First-principles data

1. TiMnTe4 (space group C2/m), at 6 GPa: rev-vdW-DF2 total magnetic moment per atom 0.39 μB per atom
2. Pd2Co7Y3 (space group R-3m, No. 166): HSE06 total magnetic moment per atom 1.02 μB per atom
3. Cu4Co3Ti3 (space group P3m1, No. 156): optPBE-vdW total magnetic moment per atom 0.45 μB per atom
4. NdRu2AsP (space group I4mm): r²SCAN total magnetic moment per atom 0.66 μB per atom
5. Pd2RhFe (space group P4/mmm, No. 123), spins 120° spiral: LDA total magnetic moment per atom 0.00 μB per atom
6. Al4Cu2PtCo (space group P4mm, No. 99): MS0 total magnetic moment per atom 0.10 μB per atom
7. Al4Co5Fe (space group P4/mmm, No. 123), at 20 GPa: LDA total magnetic moment per atom 0.46 μB per atom
8. CoCdSe2 (space group P-4m2, No. 115): r2SCAN+SOC (remark: not the ground state) total magnetic moment per atom 0.75 μB per atom